Simulation summary

Q: What does scalar-relativistic MP2 give for the nitrogen–tantalum neutral-atom pair in isolation (lowest electronic state found, relative to the separate atoms) (remark: not checked against measurements; lacks spin-orbit coupling, which matters here)?
A: The interaction energy ΔE_int at 0.8 Å is 130.9 eV, the interaction energy ΔE_int at 0.9 Å is 72.83 eV, the interaction energy ΔE_int at 1 Å is 39.33 eV, the interaction energy ΔE_int at 1.1 Å is 19.74 eV, the interaction energy ΔE_int at 1.2 Å is 7.917 eV and the interaction energy ΔE_int at 1.3 Å is 0.517 eV.

Task: estimate the scalar-relativistic PBE0 result for the aluminum–bromine neutral-atom pair in isolation (lowest electronic state found, relative to the separate atoms) (remark: not checked against measurements).
Answer: interaction energy ΔE_int at 1.8 Å -1.705 eV and interaction energy ΔE_int at 2 Å -3.818 eV

Task: estimate the scalar-relativistic r2SCAN result for an isolated pair of neutral Ag and Hg atoms (lowest electronic state found, relative to the separate atoms) (remark: not checked against measurements).
Answer: interaction energy ΔE_int at 1.5 Å 37.84 eV, interaction energy ΔE_int at 1.6 Å 24.40 eV, interaction energy ΔE_int at 1.8 Å 9.741 eV, interaction energy ΔE_int at 2 Å 3.481 eV, interaction energy ΔE_int at 2.2 Å 0.908 eV and interaction energy ΔE_int at 2.4 Å -0.069 eV

Q: What does scalar-relativistic r2SCAN give for the nitrogen–thallium neutral-atom pair in isolation (lowest electronic state found, relative to the separate atoms) (remark: not checked against measurements)?
A: The interaction energy ΔE_int at 0.5 Å is 902.3 eV, the interaction energy ΔE_int at 0.6 Å is 502.1 eV and the interaction energy ΔE_int at 0.7 Å is 288.9 eV.

Task: estimate the scalar-relativistic r2SCAN result for the selenium–iridium neutral-atom pair in isolation (lowest electronic state found, relative to the separate atoms) (remark: not checked against measurements).
Answer: interaction energy ΔE_int at 0.35 Å 8953.6 eV, interaction energy ΔE_int at 0.4 Å 6137.3 eV, interaction energy ΔE_int at 0.45 Å 4331.6 eV, interaction energy ΔE_int at 0.5 Å 3095.0 eV, interaction energy ΔE_int at 0.6 Å 1617.7 eV and interaction energy ΔE_int at 0.7 Å 906.5 eV

Task: estimate the scalar-relativistic ωB97M-V result for an isolated pair of neutral Rb and Zr atoms (lowest electronic state found, relative to the separate atoms) (remark: not checked against measurements).
Answer: interaction energy ΔE_int at 2.2 Å 2.092 eV, interaction energy ΔE_int at 2.4 Å 0.890 eV, interaction energy ΔE_int at 2.6 Å 0.268 eV, interaction energy ΔE_int at 2.8 Å -0.108 eV and interaction energy ΔE_int at 3 Å -0.343 eV

Task: estimate the scalar-relativistic r2SCAN result for the boron–argon neutral-atom pair in isolation (lowest electronic state found, relative to the separate atoms) (remark: not checked against measurements).
Answer: interaction energy ΔE_int at 0.7 Å 114.2 eV, interaction energy ΔE_int at 0.8 Å 73.54 eV, interaction energy ΔE_int at 0.9 Å 46.23 eV, interaction energy ΔE_int at 1 Å 28.95 eV, interaction energy ΔE_int at 1.1 Å 18.29 eV and interaction energy ΔE_int at 1.2 Å 11.76 eV

Task: estimate the scalar-relativistic ωB97M-V result for the rubidium–barium neutral-atom pair in isolation (lowest electronic state found, relative to the separate atoms) (remark: not checked against measurements).
Answer: interaction energy ΔE_int at 1.4 Å 69.97 eV, interaction energy ΔE_int at 1.5 Å 50.95 eV, interaction energy ΔE_int at 1.6 Å 37.07 eV, interaction energy ΔE_int at 1.8 Å 20.20 eV, interaction energy ΔE_int at 2 Å 11.34 eV and interaction energy ΔE_int at 2.2 Å 6.430 eV

Task: estimate the scalar-relativistic ωB97M-V result for the cobalt–platinum neutral-atom pair in isolation (lowest electronic state found, relative to the separate atoms) (remark: not checked against measurements).
Answer: interaction energy ΔE_int at 0.35 Å 7505.8 eV, interaction energy ΔE_int at 0.4 Å 5077.8 eV, interaction energy ΔE_int at 0.45 Å 3559.2 eV, interaction energy ΔE_int at 0.5 Å 2561.9 eV, interaction energy ΔE_int at 0.6 Å 1370.3 eV and interaction energy ΔE_int at 0.7 Å 744.0 eV

Task: estimate the scalar-relativistic LDA result for an isolated pair of neutral As and Tc atoms (lowest electronic state found, relative to the separate atoms) (remark: not checked against measurements).
Answer: interaction energy ΔE_int at 1.3 Å 37.48 eV, interaction energy ΔE_int at 1.4 Å 21.86 eV, interaction energy ΔE_int at 1.5 Å 11.56 eV, interaction energy ΔE_int at 1.6 Å 4.935 eV, interaction energy ΔE_int at 1.8 Å -1.848 eV and interaction energy ΔE_int at 2 Å -4.132 eV

Task: estimate the scalar-relativistic Hartree-Fock result for an isolated pair of neutral Ne and Tl atoms (lowest electronic state found, relative to the separate atoms) (remark: not checked against measurements; lacks spin-orbit coupling, which matters here).
Answer: interaction energy ΔE_int at 2.6 Å 0.287 eV, interaction energy ΔE_int at 2.8 Å 0.152 eV and interaction energy ΔE_int at 3 Å 0.081 eV

Task: estimate the scalar-relativistic ωB97M-V result for the boron–rhodium neutral-atom pair in isolation (lowest electronic state found, relative to the separate atoms) (remark: not checked against measurements).
Answer: interaction energy ΔE_int at 0.9 Å 49.03 eV, interaction energy ΔE_int at 1 Å 25.41 eV, interaction energy ΔE_int at 1.1 Å 11.78 eV, interaction energy ΔE_int at 1.2 Å 3.845 eV, interaction energy ΔE_int at 1.3 Å -0.766 eV and interaction energy ΔE_int at 1.4 Å -3.373 eV